Within DFT-PBE, orthorhombic Na<sub>2</sub>LiS<sub>3</sub> in Amm2 ((001)-plane biaxial strain: +1%) is found to have an electron band mass of 0.35 m_0.

Within rev-vdW-DF2, orthorhombic Al<sub>2</sub>B<sub>2</sub>N<sub>3</sub>As in Pmm2 is found to have an electron band mass of 0.41 m_0.

MoSeTe in R3m was studied in r²SCAN+rVV10, where its electron band mass equals 0.49 m_0.

tetragonal GeSi<sub>2</sub> in I-4m2 ([001] axis strained uniaxially by -2%) was studied in DFT-PBE, where its electron band mass equals 0.27 m_0.